According to GGA-PBEsol, the (001) surface of tetragonal YC2 (I4/mmm) (6.1 Å film) has a N(E) within ~0.2 eV of EF of 0.282 states/eV per atom.
At the HSE level, the (11-20) surface of PdAuSnSb (P3m1) (4.2 Å film) shows a N(E) within ~0.2 eV of EF of 0.404 states/eV per atom.
At the mTASK level, CuMg₃Sc₄ (P4/mmm, tetragonal) shows a N(E) within ~0.2 eV of EF of 0.617 states/eV per atom.
According to r²SCAN, Mn3Fe5 (R-3m) (remark: not the ground state; doubtful) has a N(E) within ~0.2 eV of EF of 1.529 states/eV per atom.
At the WC level, the (0001) surface of Fe2Co2Ge (R-3m) (4.1 Å film) shows a N(E) within ~0.2 eV of EF of 0.788 states/eV per atom, a spin polarisation near the Fermi level of -11.33 % and a largest atomic spin magnetic moment of 2.862 μ_B.
At the MS-B86bl level, the (110) surface of TiV2Ir (F-43m) (8.5 Å film) shows a N(E) within ~0.2 eV of EF of 1.167 states/eV per atom.
At the GGA-PBEsol level, the (100) surface plane of Al₆Co₂Ni₃Pt (P2/m, monoclinic) (t_film = 6.1 Å) (remark: doubtful) shows a N(E) within ~0.2 eV of EF of 0.541 states/eV per atom.
According to HSE, the (100) surface plane of Ge₃Mo₂ (C2/m, monoclinic) (t_film = 11.1 Å) has a N(E) within ~0.2 eV of EF of 0.305 states/eV per atom.
According to r²SCAN, the (112̄0) surface plane of FeNi₂Pt₂ (R3m, rhombohedral) (t_film = 8.0 Å) has a N(E) within ~0.2 eV of EF of 0.760 states/eV per atom, a spin polarisation near the Fermi level of -60.96 % and a largest atomic spin magnetic moment of 3.280 μ_B.
According to r²SCAN, In₅Mg₄Zn (P4/mmm, tetragonal) (remark: doubtful) has a N(E) within ~0.2 eV of EF of 0.334 states/eV per atom.
According to MGGAC, HfN₄TiV₂ (R3m, rhombohedral) has a N(E) within ~0.2 eV of EF of 0.564 states/eV per atom.
According to rev-vdW-DF2, AlAu₂ (Fm3̄m, cubic) has a N(E) within ~0.2 eV of EF of 0.337 states/eV per atom and a ⟨vF⟩ of 12.96 10⁵ m/s.
At the r2SCAN+SOC level, CTeY₃ (Cmcm, orthorhombic) shows a N(E) within ~0.2 eV of EF of 0.669 states/eV per atom.
According to DFT-LDA, ThSi2 (P6/mmm) has a N(E) within ~0.2 eV of EF of 0.539 states/eV per atom and a ⟨vF⟩ of 5.981 10⁵ m/s.
According to HISS, the (112̄0) surface plane of AlC₂Mn₄Sn (P6̄m2, hexagonal) (t_film = 4.4 Å) (remark: not the ground state) has a N(E) within ~0.2 eV of EF of 0.157 states/eV per atom, a spin polarisation near the Fermi level of 59.32 % and a largest atomic spin magnetic moment of 3.319 μ_B.
At the HSEsol level, a slab model of the (110) surface of AuCu₂Zn (t_film ≈ 9 Å, surface ∥ parent {101}_tet, Ag replacing the outermost Au) (remark: doubtful) shows a N(E) within ~0.2 eV of EF of 0.244 states/eV per atom.
At the GGA-PBEsol level, the (110) surface plane of Al₂CoNi₂Pt (P4mm, tetragonal) (t_film = 4.0 Å) shows a N(E) within ~0.2 eV of EF of 0.881 states/eV per atom, a spin polarisation near the Fermi level of -23.01 % and a largest atomic spin magnetic moment of 1.231 μ_B.
According to HISS, CuS2 (R-3m) has a N(E) within ~0.2 eV of EF of 0.346 states/eV per atom and a ⟨vF⟩ of 7.409 10⁵ m/s.
According to MVS, the (110) surface plane of Ag₅Mg₄Sn (P4/mmm, tetragonal) (t_film = 9.6 Å) has a N(E) within ~0.2 eV of EF of 0.309 states/eV per atom.
At the mBEEF level, the (100) surface plane of AlPt₂ (Pnma, orthorhombic) (t_film = 10.8 Å) shows a N(E) within ~0.2 eV of EF of 0.393 states/eV per atom.
According to GGA-PBEsol, the (010) surface plane of B₄Fe (Pnnm, orthorhombic) (t_film = 7.9 Å) has a N(E) within ~0.2 eV of EF of 0.336 states/eV per atom, a spin polarisation near the Fermi level of -15.49 % and a largest atomic spin magnetic moment of 0.449 μ_B.
According to DFT-LDA, the (001) surface of ZrNiGe (Pnma) (3.6 Å film) has a N(E) within ~0.2 eV of EF of 0.972 states/eV per atom.
At the HSE level, the (110) surface plane of C₅NbTa₂V₂ (I4/mmm, tetragonal) (t_film = 4.3 Å) shows a N(E) within ~0.2 eV of EF of 0.307 states/eV per atom.
According to vdW-DF2, a slab model of the (101) surface of CoIn₂ (~8 Å thick, outermost Co replaced by Ir) has a N(E) within ~0.2 eV of EF of 0.667 states/eV per atom, a spin polarisation near the Fermi level of -5.13 % and a largest atomic spin magnetic moment of 0.343 μ_B.